Calculated properties

CdMg2S2Se (Imm2); r²SCAN+D4 (remark: without LO-TO splitting); highest zone-center phonon: 346 cm⁻¹